Calculated properties

| Crystal | Symmetry | System | Theory | Remark | Result |
|---|---|---|---|---|---|
| SrIrGaO6 | P312, trigonal | - | DFT-PBEsol | - | softest optical mode frequency at q = 0 (negative if unstable) 116.6 1/cm |
| Hf2GeN | P63/mmc | (11-20) surface, 4.8 Å film | DFT-HSE06 | doubtful: it includes the strain energy of another functional's geometry | surface energy per unit area 1.75 J m⁻² |
| Zr10AlSnSb4 | I422, tetragonal | - | DFT-PBEsol | - | mean density of states in a window of roughly ±0.4 eV centred on E_F 0.742 states/eV per atom; Voigt–Reuss–Hill shear modulus 57.31 GPa; polycrystalline Young's modulus (Hill) 148.5 GPa; elastic constant C11 232.1 GPa; elastic constant C12 95.43 GPa; elastic constant C13 61.78 GPa |
| WCo2Al | P4/mmm, tetragonal | (110) facet, film thickness 7.6 Å | DFT (LDA) | - | mean density of states in a window of roughly ±0.2 eV centred on E_F 0.968 states/eV per atom |